Ge_Al at the Σ3 (111)[1-10] STGB in CsCl-type RhAl, solute concentration at the boundary of 1 atom/0.61 nm² by r²SCAN (remark: not checked against measurements) => energy of the solute at its most stable segregation site minus that on a substitutional site in bulk RhAl -0.85 eV
Cu_Rh substitutional defect at the coincidence interface between RhAl(110) and O-terminated SiO2(0001) (α-quartz), solute on an Rh site 1.4 Å from the interface, one per 1.25 nm², 10:6 cell match, 0° rotation, SiO2 strain 0.9% and -1.1% by r²SCAN (remark: not checked against measurements; an idealized interface, with no sites tried inside the SiO2; the partner has distorted) => solute segregation energy, referenced to a substitutional site in bulk RhAl (negative values favour segregation) -1.38 eV